DFT results

Compound	Case	Functional	Remark	Coverage-induced change in adsorption energy from the clean surface (positive if weaker) [eV]
Ru(Me-amd)2(CO)2 adsorbed on Ru(10-15) precovered with 5.9 Si per nm²	1.69 nm² cell, Me-amd: N,N'-dimethylacetamidinate	RPBE//rev-vdW-DF2	the same calculation in rev-vdW-DF2 missed its lab check on clean surfaces; an adsorbed state may be short-lived; the clean surface was searched harder than the layer; it binds differently on the clean surface	2.17
SiH2I adsorbed on Si-terminated tetragonal MoSi2(112) precovered with 1.8 C6H6 per nm²	supercell area of 1.65 nm²	RPBE//rev-vdW-DF2	the same calculation in rev-vdW-DF2 missed its lab check on clean surfaces; the clean surface's cell may differ in width	0.36
Mo((CH3)3CN)2Cl2 adsorbed on Mo(110) precovered with 24.0 B per nm²	supercell area of 1.75 nm²	r2SCAN+rVV10//rev-vdW-DF2	the same calculation in rev-vdW-DF2 missed its lab check on clean surfaces; an adsorbed state may be short-lived; it may split as it lands; the search may have missed a lower arrangement of the layer; the clean surface was searched harder than the layer	2.52
CH3CH2I adsorbed on a (111) iridium surface already carrying 3.1 acetylacetonate groups per square nanometer	1.61 nm² cell, acac: acetylacetonate	RPBE//rev-vdW-DF2	the same calculation in rev-vdW-DF2 missed its lab check on clean surfaces; the layer has a lower arrangement that the search missed; the search may have missed a lower arrangement of the layer; the clean surface's cell may differ in width; it binds differently on the clean surface	0.27
Rh(acac)(cod) adsorbed on Rh(211) precovered with 7.9 O per nm²	1.78 nm² cell, acac: acetylacetonate, cod: 1,5-cyclooctadiene	rev-vdW-DF2	this method missed its lab check on clean surfaces; the surface itself rearranges; the clean surface was searched harder than the layer; it binds differently on the clean surface	1.86
SiH2I on Co/Si-terminated CoSi(100) + 3.2 Me-amd/nm² precoverage	1.56 nm² cell, Me-amd: N,N'-dimethylacetamidinate	optB88-vdW//rev-vdW-DF2	the same calculation in rev-vdW-DF2 missed its lab check on clean surfaces; the layer has a lower arrangement that the search missed; the clean surface's cell may differ in width	0.93
NiCp(NO) adsorbed on Ni-terminated δ-Ni2Si(100) (axes b < a < c) precovered with 7.6 H per nm²	supercell area of 1.05 nm²	optB88-vdW//rev-vdW-DF2	the same calculation in rev-vdW-DF2 missed its lab check on clean surfaces; the layer rearranges into a higher form than its reference, and a lower one may exist; an adsorbate's ring lies on the surface, and has nearly left its metal	0.46